## ordered Cd₀.₃₇₅Mg₀.₆₂₅S₀.₅Se₀.₅ (P3m1)
PBEsol results
directionally averaged hole effective mass (harmonic mean): 0.422 m_0

## Na₄K₂I₅Cl (C2/m), on the lattice of Na4Ag2I5Cl
PBEsol results
directionally averaged hole effective mass (harmonic mean): 0.735 m_0